| Crystal | System | Method | Remark | Initial-state O 1s core-level binding energy shift relative to the O average in the defect-free film [eV] | O 1s binding energy shift in the initial-state approximation, relative to the same atom without the defect [eV] |
|---|---|---|---|---|---|
| amorphous phase of InGaZnO<sub>4</sub> (270 K/ps quench) | O atom (neighbours Zn at 1.89 Å (which has 4 O), Zn at 1.95 Å (5 O), In at 2.02 Å (5 O); 3.09 Å from the defect) at an O vacancy (charge +2; the missing O was bonded to 1 In, 1 Ga and 2 Zn; nearest metals In at 2.4 Å, Zn at 2.4 Å, Ga at 2.6 Å, Zn at 3.0 Å and Zn at 3.2 Å) | r²SCAN | not checked against measurements; a learned potential made the glass; without the cell's charged background, about 0.2 eV higher per unit of positive charge; with the core hole its sign may differ | -0.88 | 0.37 |